{"compound": "non-crystalline In-Ga oxide of metal composition In:Ga = 1:1", "system": "Ga atom (bonded to 4 O; 3.91 Å from the defect) at interstitial H (charge -1; as a hydroxyl; nearest metals Ga at 2.4 Å, In at 2.5 Å, In at 2.6 Å, Ga at 2.6 Å and Ga at 2.8 Å)", "method": "r²SCAN", "remark": "such values missed their lab check; a learned potential made the glass; it may ionize in a larger cell; metals trap two of the electrons, and in HSE06 such forms are almost never as stable as charge +1; includes a lasting rearrangement of the glass", "C_Q(⁷¹Ga) [MHz]": -10.3, "quadrupole asymmetry parameter η": 0.82}
{"compound": "the reaction (CH3)2NNH2* → N(CH3)2* + NH2* on Rh(111) precovered with 1.3 hfac per nm²", "system": "1.57 nm² cell, hfac: hexafluoroacetylacetonate", "method": "r2SCAN+rVV10//rev-vdW-DF2", "remark": "the same calculation in rev-vdW-DF2 missed its lab check on clean surfaces' barriers; any barrier to entering the layer is left out; the slab's lower magnetic state isn't used", "transition-state energy referenced to the vapour-phase reactant [eV]": -1.76}
{"compound": "W(CO)₆ on clean monoclinic HfO₂(001)", "system": "undissociated, 0.95 molecules/nm²", "method": "HSE06-D3//r2SCAN+rVV10", "remark": "not checked against measurements; the surface is metastable, as it has a lower form; a bond of the surface opens", "E_ads (negative for stable adsorption) [eV]": -2.59}
{"compound": "V₂N", "space_group": "P3̄1m", "system": "C at a vacancy trap on the V sublattice, C with 6 V neighbours, host N displaced off lattice sites, vacancy formation included, C from diamond, removed V referenced to the pure element", "method": "r²SCAN", "remark": "not checked against measurements; a site further from the vacancy may bind it more", "heat of solution without zero-point correction [eV]": 2.64}